DFT results

A Ga atom (bonded to 5 O; 2.42 Å from the defect) at interstitial H (charge -1; as a hydroxyl; nearest metals Ga at 2.2 Å, Ga at 2.4 Å, In at 2.7 Å, In at 3.0 Å and Ga at 3.2 Å) in amorphous In-Ga oxide (In:Ga = 1:5) was studied in LAK on r2SCAN geometries (remark: such values missed their lab check; a learned potential made the glass; metals trap two of the electrons, and in HSE06 such forms are almost never as stable as charge +1; includes a lasting rearrangement of the glass; the sign means little, as η is near 1), where its ⁷¹Ga quadrupole coupling constant (C_Q) equals 20.1 MHz.

Within HSE06 on r2SCAN geometries, a Ga atom (bonded to 4 O and 1 H; to 5 O without the defect; 1.77 Å from the defect) at an O vacancy holding one H (charge +1; as H on metal; the missing O was bonded to 3 Ga; nearest metals Ga at 1.9 Å, Ga at 2.0 Å, Ga at 2.3 Å, Ga at 3.4 Å and Ga at 3.4 Å) in Ga-Zn-O in the amorphous phase (Ga:Zn at. ratio 5:1) (remark: such values missed their lab check; a learned potential made the glass) is found to have a ⁷¹Ga quadrupole coupling constant (C_Q) of 7.5 MHz.

A Ga atom (bonded to 5 O; 3.93 Å from the defect) at an O vacancy holding one H (charge -1; as H on metal; the missing O was bonded to 1 In, 2 Ga and 1 Zn; nearest metals Zn at 2.1 Å, In at 2.2 Å, Ga at 2.2 Å, Ga at 2.8 Å and Zn at 3.1 Å) in amorphous In-Ga-Zn-O (In:Ga:Zn = 1:4:1) was studied in HSE06 on r2SCAN geometries (remark: such values missed their lab check; a learned potential made the glass; it may ionize in a larger cell; metals trap two of the electrons, and in HSE06 such forms are almost never as stable as charge +1), where its ⁷¹Ga quadrupole coupling constant (C_Q) equals -14.4 MHz.